First-principles data

When the TiW3Al2C2 (11-20) surface (space group No. 156) (4.5 Å film) is calculated with PET-OMat-S (machine-learned potential), the surface energy is 2.5 J/m2.
When the In3Al2GaN6 (010) surface (space group No. 8) (5.0 Å film) is calculated with r²SCAN, the surface energy is 1.8 J/m2.
We ran r²SCAN on the MgCdSe2 (110) surface (space group No. 122) (12.7 Å film) (remark: doubtful: it includes the strain energy of another functional's geometry) and found that its surface energy is 0.5 J/m2.
We ran MS2 on the (110) surface of rock-salt NaCl (space group Fm-3m) (12.1 Å film) (remark: doubtful: it includes the strain energy of another functional's geometry) and found that its surface energy is 0.4 J/m2. Experiment gives NaCl (Fm-3m) a surface energy of 0.3 J/m² (in air, splitting).
When the (100) surface of AgCoAl (space group I4mm) (8.7 Å film) is calculated with r²SCAN, the surface energy is 1.8 J/m2.
When the NaBeAs (11-20) surface (space group No. 194) (5.7 Å film) is calculated with BLYP, the surface energy is 0.6 J/m2.
When the Li4PCl (11-20) surface (space group No. 166) (8.4 Å film) is calculated with PBE (remark: doubtful: it includes the strain energy of another functional's geometry), the surface energy is 0.4 J/m2.
When the Ti2NbCN2 (001) surface (space group No. 71) (13.7 Å film) is calculated with PBE, the surface energy is 2.4 J/m2.
We ran PET-OMat-S (machine-learned potential) on the Zr2PdZn (110) surface (space group No. 123) (4.8 Å film) and found that its surface energy is 1.4 J/m2.
We ran PBEsol on the (010) surface of Mn3As2 (space group C2/m) (6.9 Å film) and found that its surface energy is 1.4 J/m2.
We ran PET-OMAD-S (machine-learned potential) on the Ga5N2P2As (11-20) surface (space group No. 160) (7.2 Å film) and found that its surface energy is 0.5 J/m2.
We ran vdW-DF-cx on a (001) slab of cassiterite (tin(IV) oxide) (8.0 Å film) (remark: doubtful: it includes the strain energy of another functional's geometry) and found that its surface energy is 2.1 J/m2.
We ran r²SCAN on the TiW2 (100) surface (space group No. 12) (7.8 Å film) (remark: doubtful: it includes the strain energy of another functional's geometry) and found that its surface energy is 3.1 J/m2.
We ran MACE-MPA-0 (machine-learned potential) on the rocksalt caesium chloride (001) surface (13.8 Å film) and found that its surface energy is 0.1 J/m2.
When the Co2GeSi (100) surface (space group No. 12) (11.6 Å film) is calculated with r²SCAN (remark: doubtful: it includes the strain energy of another functional's geometry), the surface energy is 1.9 J/m2.
When the delta-hafnium(III) nitride (001) surface (11.3 Å film) is calculated with MACE-MPA-0 (machine-learned potential), the surface energy is 1.4 J/m2.